[DFT (PBEsol)] Mn-doped (213̄1) twin boundary in hcp Ru, substitutional (Ru replaced), solute loading 3.21 atoms per nm²: manganese solute magnetic moment = 2.10 μB